DFT results

RbK3Cu2As2 in #6
functional: r²SCAN+rVV10
VB1–VB2 splitting: 0.25 eV

C18H48GeSi3Sn in #146
functional: r²SCAN+rVV10
VB1–VB2 splitting: 0.00 eV

cubic Rb3Bi in Fm-3m
functional: r²SCAN+rVV10
VB1–VB2 splitting: 0.00 eV

LiCdF3 in P6322
functional: r2SCAN
VB1–VB2 splitting: 0.25 eV

BaAg2SiTe2S2 in #5
functional: r²SCAN+rVV10
VB1–VB2 splitting: 0.71 eV

Na2TlInS4 in P2/m
functional: r2SCAN
VB1–VB2 splitting: 0.00 eV

CdIBr in P3m1
functional: r²SCAN+rVV10
VB1–VB2 splitting: 0.00 eV

LiCaAs in #62
functional: r2SCAN
VB1–VB2 splitting: 0.02 eV

Ag2InGaTe4 in #82
functional: r²SCAN+rVV10
VB1–VB2 splitting: 0.05 eV

Y2MgS4 in #36
functional: r2SCAN
VB1–VB2 splitting: 0.18 eV

InGaSnO5 in #10
functional: r2SCAN
VB1–VB2 splitting: 0.00 eV

RbKTe5 in #8
functional: r²SCAN+rVV10
VB1–VB2 splitting: 0.94 eV

BaCaTaN3 in #63
functional: r2SCAN
VB1–VB2 splitting: 0.00 eV

FrNa5As2 in #71
functional: r²SCAN+rVV10
VB1–VB2 splitting: 0.00 eV

Ba4YCuW2O12 in #123
functional: r2SCAN
VB1–VB2 splitting: 0.03 eV

Cs4Re6(CN)4S9 in #2
functional: r²SCAN+rVV10
VB1–VB2 splitting: 0.19 eV

Nb3O7F in #62
functional: r2SCAN
VB1–VB2 splitting: 0.00 eV

C12H8FeN10 in #12
functional: r²SCAN+rVV10
VB1–VB2 splitting: 0.18 eV

YScH2Br4 in P-6m2
functional: r²SCAN+rVV10
VB1–VB2 splitting: 0.53 eV

C5H5Cl2Ru in #15
functional: r²SCAN+rVV10
VB1–VB2 splitting: 0.00 eV

CsLiBeBr4 in P21/m
functional: r²SCAN+rVV10
VB1–VB2 splitting: 0.60 eV

LaGa3(BO3)4 in #155
functional: r2SCAN
VB1–VB2 splitting: 0.29 eV

C9H20Br5N in I-4
functional: r²SCAN+rVV10
VB1–VB2 splitting: 0.00 eV

Na3NdHo2Se6 in #12
functional: r²SCAN+rVV10
VB1–VB2 splitting: 0.00 eV

KPbPS4 in #62
functional: r²SCAN+rVV10
VB1–VB2 splitting: 0.00 eV

RbIrSe2 in #164
functional: r²SCAN+rVV10
VB1–VB2 splitting: 0.38 eV

CsClO2 in #63
functional: r2SCAN
VB1–VB2 splitting: 0.06 eV

K3Pb2PaO6 in #164
functional: r2SCAN
VB1–VB2 splitting: 0.22 eV

RbK2PrV2O8 in #164
functional: r2SCAN
VB1–VB2 splitting: 0.00 eV

CaCdSnF6 in #149
functional: r2SCAN
VB1–VB2 splitting: 2.59 eV

Ga7AlAs8 in #216
functional: r2SCAN
VB1–VB2 splitting: 0.00 eV

Rb2PmSmTe4 in #10
functional: r²SCAN+rVV10
VB1–VB2 splitting: 0.00 eV